Simulation summary

Eliashberg theory (on r²SCAN's linear response, with PBEsol's spin-orbit correction) gives ScTi<sub>2</sub>W<sub>3</sub>C<sub>6</sub> (R3m, #160) (spin-orbit: if heavy) a coherence length without defects in r2SCAN, with any correction for spin-orbit coupling of 55 nm, a spread of the superconducting gap over the Fermi surface in r2SCAN, with any correction for spin-orbit coupling of 99 % and a product of λ and the phonons' mean square energy in r2SCAN, with any correction for spin-orbit coupling of 1004 meV².